1. rock-salt LaO: r2SCAN+rVV10 net magnetic moment 0.00 μB per atom
2. MoAgOF5 (space group P-1): rev-vdW-DF2 net magnetic moment 0.00 μB per atom
3. Ta2O3Br3 (space group P4/mmm): HSE06 hybrid DFT net magnetic moment 0.00 μB per atom
4. InSbO3 (space group Pnma): r2SCAN+rVV10 net magnetic moment 0.00 μB per atom
5. LaAg8Al4 (space group I4/mmm): r2SCAN meta-GGA net magnetic moment 0.00 μB per atom
6. Re2TiO6 (space group P-31m): r2SCAN meta-GGA net magnetic moment 0.00 μB per atom
7. InSbO4 (space group Cmmm): r2SCAN+rVV10 net magnetic moment 0.00 μB per atom
8. Cu4Ge2HI4Br (space group P3m1): HSE06+D3 net magnetic moment 0.00 μB per atom
9. Na2CuAsS4 (space group I-4): r2SCAN meta-GGA net magnetic moment 0.00 μB per atom
10. CdCuAgSiTe4 (space group I-4): r2SCAN+rVV10 net magnetic moment 0.00 μB per atom
11. Pd2Zr4O (space group Fd-3m): DFT (PBEsol) net magnetic moment 0.00 μB per atom
12. TaCsO3 (space group P2_1/c): HSE06 hybrid DFT net magnetic moment 0.00 μB per atom
13. Bi3BaO4SeI (space group C2/m): r2SCAN meta-GGA net magnetic moment 0.00 μB per atom
14. Ti3Po2O10 (space group P-1): HSE06 hybrid DFT net magnetic moment 0.00 μB per atom
15. Rh3LaB (space group Pm-3m): DFT-LDA net magnetic moment 0.00 μB per atom
16. IrMg3O6 (space group R-3): r2SCAN meta-GGA net magnetic moment 0.00 μB per atom
17. Ru4BaO8 (space group I4/m): r2SCAN meta-GGA net magnetic moment 0.00 μB per atom
18. ordered In0.25Ga0.75Se (space group Pnma): r2SCAN+rVV10 net magnetic moment 0.00 μB per atom
19. PdAs2 (space group Pa-3): r2SCAN meta-GGA net magnetic moment 0.00 μB per atom
20. BiSnK (space group R3m): r2SCAN meta-GGA net magnetic moment 0.00 μB per atom
21. Be2GeS4 (space group I-4): HSE06 hybrid DFT net magnetic moment 0.00 μB per atom
22. Zn3As2Se6 (space group I-43m): r2SCAN meta-GGA net magnetic moment 0.00 μB per atom
23. PdBi2GeSb2O12 (space group P312): r2SCAN+rVV10 net magnetic moment 0.00 μB per atom
24. Ni3H4 (space group Pm-3m): r2SCAN meta-GGA net magnetic moment 0.00 μB per atom